DFT results

[PET-OMat-S (machine-learned potential)] Se1 V3 (space group Pm-3n, cubic): volume = 13 Å³/atom
[HSE06] Co2 Mg1 Nb1 (space group Fm-3m, cubic), (110) facet, slab thickness = 4.2 Å: calculated band gap = 0.0 eV
[PBEsol] Co2 Fe3 Pt4 (space group C2/m, monoclinic): shortest distance between two atoms = 2.573 Å
[r2SCAN] Cd1 S2 Se1 Zn2 (space group P6_3mc, hexagonal), (10-10) facet, slab thickness = 3.4 Å: electron affinity = 3.3 eV
[r2SCAN] Ga1 O5 Sr1 Ta1 (space group C2/c, monoclinic): hole mass (harmonic mean over directions) = 2.567 m_e, median energy of the optical transitions = 8.996 eV
[rVV10] Co3NiO8 (space group R-3m): volume = 10 Å³/atom
[rVV10] Hf2PtSe3Te3 (space group Cm), sheet, 2 layers: ionization energy = 5.0 eV
[N12-SX] Al9 Mo1 Pt1 W1 (space group P312, trigonal), Sn_Al (site 4 of 4), 1/27 substitution: density of states within about 0.4 eV of the Fermi level = 0.315 states/eV per atom